Formula & Case & Method & Remark & Log10 of the net rate per site in s⁻¹, ignoring competing reactions (150 °C) & Log10 of the net rate per site in s⁻¹, ignoring competing reactions (250 °C) & Log10 of the net rate per site in s⁻¹, ignoring competing reactions (350 °C) & Log10 of the net rate per site in s⁻¹, ignoring competing reactions (450 °C) \\
\hline
a-SiO₂ (OH coverage 4.1 nm⁻²) after O-H(surf) + Ru(PhEt)(Et-chd)(g) → O-Ru(PhEt)(Et-chd·H)(surf) & reaction Ru(PhEt)(Et-chd·H)* + H2 → RuH(PhEt)* + Et-chd·H2, supercell area 1.45 nm², p_gas = 10 Pa & transition-state theory on optB88-vdW//r²SCAN+rVV10 & not checked against measurements; a higher saddle may lie on the way; a lower path may exist; one patch of a glass that a learned potential made; the precursor's own reaction is doubtful; the slab has a lower form & -6.1 & -4.3 & -3.0 & -2.1 \\